formula & space group & case & functional & remark & DOS near E$_F$ (about ±0.4 eV) [states/eV per atom] \\
\hline
LaMo$_6$S$_8$ & R$\bar{3}$, No. 148 & chlorine-on-sulfur substitution (4-fold site), 1/16 substitution & DFT-PBE & doubtful & 0.185 \\
NbSiC$_2$ & P3m1, No. 156 & molybdenum-on-niobium substitution (site 2 of 2), 1/8 substitution & DFT (LDA) & - & 0.325 \\
W$_3$Al$_2$MoN$_6$ & Cm, No. 8 & - & DFT-PBE & - & 0.270 \\
SnO & - & antimony-on-tin substitution in a sheet, 25% Sb doping & DFT-PBE & - & 0.516 \\
oP10-FeB$_4$ & - & manganese-on-iron substitution, 1/8 substitution & DFT-PBE & - & 0.322 \\
HfZr$_2$TiN$_4$ & Pmm2, No. 25 & neutral vacant nitrogen site (site 1 of 4), calculated in a cell of 32 atoms & DFT-PBEsol & - & 0.368 \\
La3Al11 & Immm & Hf substituting for La (site 1 of 2), 16.7% Hf & DFT-PBEsol & - & 0.413 \\
TaWSSe$_3$ & P3m1, No. 156 & - & DFT (LDA) & doubtful & 0.382 \\